DFT results

amorphous InGaZnO4 of low density (5.53 g/cm³), O atom (neighbours Ga at 1.85 Å (which has 4 O), Zn at 1.93 Å (4 O), In at 2.11 Å (5 O), Zn at 2.41 Å (5 O)), defect-free, quenched sample 2, 1 eV broadening, energy scale calibrated to ZnO's measured peak; r²SCAN with half a core hole (remark: such values missed their lab check; a learned potential made the glass); onset of the O K-edge absorption (where the cross-section reaches 0.25 Mb) 531.93 eV; centroid of the O K-edge absorption (over 528 to 548 eV) 539.03 eV; peak energy of the O K-edge absorption (1st of 2 peaks) 537.8 eV; peak energy of the O K-edge absorption (2nd of 2 peaks) 540.0 eV
a-InGaZnO (In:Ga:Zn = 3:1:1), O atom (neighbours In at 2.06 Å (which has 6 O), In at 2.15 Å (5 O), In at 2.19 Å (5 O)), melt-quench model no. 2, without defects, 1 eV smearing, energy calibration from the experimental ZnO peak position; r²SCAN with half a core hole (remark: such values missed their lab check; a learned potential made the glass); onset of the O K-edge absorption (where the cross-section reaches 0.25 Mb) 530.69 eV; centroid of the O K-edge absorption (over 528 to 548 eV) 538.39 eV; peak energy of the O K-edge absorption (1st of 2 peaks) 532.5 eV; peak energy of the O K-edge absorption (2nd of 2 peaks) 538.6 eV
amorphous In-Ga-Zn oxide (In:Ga:Zn = 4:2:3), O atom (of a hydroxyl; neighbours Zn at 2.02 Å (which has 5 O), Zn at 2.03 Å (4 O), In at 2.45 Å (6 O); H at 0.973 Å; 0.97 Å from the defect) at interstitial H (charge +1; as a hydroxyl; nearest metals Zn at 2.4 Å, In at 2.5 Å, Zn at 2.5 Å, In at 2.6 Å and In at 2.6 Å), 1 eV broadening, energy scale calibrated to ZnO's measured peak; r²SCAN with a full core hole (remark: such values missed their lab check; a learned potential made the glass); onset of the O K-edge absorption (where the cross-section reaches 0.25 Mb) 533.22 eV; centroid of the O K-edge absorption (over 528 to 548 eV) 539.22 eV; peak energy of the O K-edge absorption (1st of 2 peaks) 536.1 eV; peak energy of the O K-edge absorption (2nd of 2 peaks) 537.7 eV
a-InGaZnO (In:Ga:Zn = 5:1:6), O atom (neighbours Ga at 1.87 Å (which has 4 O), Zn at 2.01 Å (4 O), In at 2.09 Å (5 O); 2.37 Å from the defect) at an O vacancy (charge +2; the missing O was bonded to 2 In and 1 Zn; nearest metals Zn at 2.1 Å, In at 2.4 Å, In at 2.4 Å, Zn at 3.0 Å and In at 3.3 Å), convolved with a 1 eV broadening function, energies calibrated on the observed peak of ZnO; LAK with a full core hole on r²SCAN geometries (remark: such values missed their lab check; a learned potential made the glass; includes a lasting rearrangement of the glass); onset of the O K-edge absorption (where the cross-section reaches 0.25 Mb) 531.53 eV; centroid of the O K-edge absorption (over 528 to 548 eV) 538.42 eV; peak energy of the O K-edge absorption (1st of 3 peaks) 532.6 eV; peak energy of the O K-edge absorption (2nd of 3 peaks) 537.3 eV; peak energy of the O K-edge absorption (3rd of 3 peaks) 544.4 eV